First-principles data

Compound	Space group	Functional	Volume [Å³ per atom]
Ba4Zr3Sn5O20	R-3m	r²SCAN	13.8
Ni24Ca9H29	Cmmm	r²SCAN	9.2